Task: estimate the r2SCAN meta-GGA result for CuAg4S2 (R-3m).
Answer: width of the hyperbolic frequency range 0.00 eV and average interband ε₂ between 800 and 2500 nm 4.3

Task: estimate the r2SCAN meta-GGA result for BaAuIn2Sn (I4mm).
Answer: width of the hyperbolic frequency range 0.04 eV and average interband ε₂ between 800 and 2500 nm 19

Q: What does r2SCAN meta-GGA give for BaPd2InAl (P4/nmm)?
A: The width of the hyperbolic frequency range is 0.00 eV and the average interband ε₂ between 800 and 2500 nm is 36.

Task: estimate the r2SCAN+rVV10 result for InGe6Se8 (R-3).
Answer: width of the hyperbolic frequency range 0.25 eV and average interband ε₂ between 800 and 2500 nm 2.9

Q: What does r2SCAN meta-GGA give for LaYCu2Ga2 (P-3m1)?
A: The width of the hyperbolic frequency range is 0.00 eV and the average interband ε₂ between 800 and 2500 nm is 33.

Task: estimate the r2SCAN meta-GGA result for YGaSn (I4_1md).
Answer: width of the hyperbolic frequency range 0.00 eV and average interband ε₂ between 800 and 2500 nm 38

Task: estimate the r2SCAN meta-GGA result for Pt3AuB (R-3m).
Answer: width of the hyperbolic frequency range 0.00 eV and average interband ε₂ between 800 and 2500 nm 41

Q: What does r2SCAN meta-GGA give for Y2Pd3Ga5 (Ibam)?
A: The width of the hyperbolic frequency range is 0.00 eV and the average interband ε₂ between 800 and 2500 nm is 44.

Task: estimate the r2SCAN meta-GGA result for MgPdIn4 (Cmcm).
Answer: width of the hyperbolic frequency range 0.00 eV and average interband ε₂ between 800 and 2500 nm 70

Task: estimate the r2SCAN meta-GGA result for ScMoAl (Imma).
Answer: width of the hyperbolic frequency range 0.00 eV and average interband ε₂ between 800 and 2500 nm 39

Q: What does r2SCAN meta-GGA give for CaPd5Sn (P4/mmm)?
A: The width of the hyperbolic frequency range is 0.00 eV and the average interband ε₂ between 800 and 2500 nm is 23.

Task: estimate the r2SCAN meta-GGA result for Ti3Ta2Ge3 (P6_3/mcm).
Answer: width of the hyperbolic frequency range 0.00 eV and average interband ε₂ between 800 and 2500 nm 37

Task: estimate the r2SCAN meta-GGA result for HfAu6Zn6 (P6/mmm).
Answer: width of the hyperbolic frequency range 0.00 eV and average interband ε₂ between 800 and 2500 nm 57

Q: What does r2SCAN meta-GGA give for LaPt2CuGa (I-4m2)?
A: The width of the hyperbolic frequency range is 0.00 eV and the average interband ε₂ between 800 and 2500 nm is 36.

Task: estimate the r2SCAN meta-GGA result for CaY2Pt2 (P4/mbm).
Answer: width of the hyperbolic frequency range 0.00 eV and average interband ε₂ between 800 and 2500 nm 37

Q: What does r2SCAN meta-GGA give for V4ZnC2As (P-6m2)?
A: The width of the hyperbolic frequency range is 0.00 eV and the average interband ε₂ between 800 and 2500 nm is 43.